Computed values

| formula | space group | functional | result |
|---|---|---|---|
| Ba6Co5NbO17 | R3m | r2SCAN+U | computed least direct gap 1.13 eV |
| SrHgSbH | P3m1 | r2SCANh | computed least direct gap 0.94 eV; density 7.15 g/cm³; energy above competing phases 38 meV/atom |